Formula; System; Theory; Remark; E_TS − E(separated reactants) [eV]; TS energy on the inhibited surface relative to that on the uninhibited surface, each at its best site [eV]
amorphous HfO2 with 6.7 OH per nm²; "reaction Hf(NEtMe)4 → HfC12H32N4(H)* (in which the surface's O-H bond parts, with what it took from the surface in brackets; Hf(NEtMe)4 = tetrakis(ethylmethylamido)hafnium) at a full inhibitor layer of bis(dimethylamino)dimethylsilane (bound by SiMe2(NMe2)2 + H* → SiC4H12N* + C2H7N; 1.7 per nm²), 1.19 nm² cell"; ωB97M-V//r2SCAN+rVV10; "not checked against measurements; one patch of a glass that a learned potential made"; -0.64; 1.01